Calculated properties

Calculations on the (100) surface of BaAgSb in I41md (7.1 Å film) with r2SCAN+SOC (remark: doubtful: it includes the strain energy of another functional's geometry) yield an E_surf of 0.84 J/m2. With rMS-RPBEl, we obtain for tetragonal ScZrN2 in #123 (remark: doubtful) a density of states within about 0.4 eV of the Fermi energy of 0.225 states/eV per atom. Calculations on a neutral H(i) center in rhombohedral Ca2Rh3As in #166 (24-atom supercell, referenced to the pure elements) with revTPSS (remark: doubtful: it includes the strain energy of another functional's geometry) yield an energy of formation of -0.04 eV. With DFT (LDA), we obtain for a Hf(Ta) center in hexagonal Ta2V3Rh in #194 (on 1 of 12 sublattice sites) (remark: doubtful: it includes the strain energy of another functional's geometry) an energy of substitution of -0.19 eV. With DFT (r2SCAN), we obtain for a neutral Va(Cd) center in hexagonal Mg2Ag3Cd3 in #187 (24-atom supercell, referenced to the pure elements) an energy of formation of 0.66 eV. With hybrid DFT (HSE06), we obtain for a neutral Y vacancy in YAsTe in P4/nmm (48-atom cell, from the pure elements) (remark: doubtful: it includes the strain energy of another functional's geometry) an energy of formation of 5.66 eV. With hybrid DFT (HSE06), we obtain for a neutral Br(Na) center (site 2 of 2) in rhombohedral CsNa2YBr6 in #146 (30-atom supercell, referenced to the pure elements) an energy of formation of 3.84 eV. Calculations on triclinic AuN2Te in #2 with r2SCAN+D3(BJ) yield a GH of 4.87 GPa, an isotropic Young's modulus in the Voigt–Reuss–Hill (VRH) scheme of 12.72 GPa and a Poisson's ratio from the Hill-averaged bulk and shear moduli of 0.305. Calculations on a Bi(V) center in orthorhombic MgVO3 in #63 (on 1 of 8 sublattice sites) with hybrid DFT (HSE06) yield a computed energy gap between occupied and unoccupied states of 2.752 eV, a total spin magnetic moment of the cell of 6 Bohr magnetons and a maximum local spin moment of 1.031 Bohr magnetons. With hybrid DFT (HSE06), we obtain for an Y(Sn) center in tetragonal Cu2ZnSnSe4 in #121 (on 1 of 4 sublattice sites) a computed energy gap between occupied and unoccupied states of 0.000 eV. With DFT (PBEsol), we obtain for a monoclinic MgTi5N6(0 1 0) slab in #12 (slab thickness = 13.4 Å) an E_surf of 3.34 J/m2. With DFT (r2SCAN), we obtain for a tetragonal BaCuGe3(1 0 0) slab in #107 (slab thickness = 9.0 Å) a nearest-neighbor distance averaged over all atoms of 2.666 Å, a geometric slab thickness excluding atomic radii of 7.002 Å and a smallest interatomic separation of 2.381 Å. With SevenNet-0 (machine-learned potential), we obtain for orthorhombic MgHg2S3 in #36 an average volume per atom of 25.8 Å³/atom. With DFT (r2SCAN), we obtain for NiPdSi in P-62m a density of states within about 0.4 eV of the Fermi energy of 0.305 states/eV per atom, a GH of 43.99 GPa, a C11 of 265.1 GPa, a C12 of 214.8 GPa, a C13 of 173.7 GPa and a C33 of 177.7 GPa. With DFT (PBEsol), we obtain for a neutral O interstitial in Sc2S in P4/nmm (24-atom cell, S-rich) an energy of formation of -5.61 eV. With hybrid DFT (HSE06), we obtain for the (010) surface of Ca4AgCuN2 in Amm2 (5.3 Å film) a computed band gap of 0.00 eV.